Computed values

Task: estimate the LDA (VWN) result for Ga2In [Fd-3m] (cell parameters taken from MgGa2).
Answer: density of states within about 0.2 eV of the Fermi energy 0.391 states/eV per atom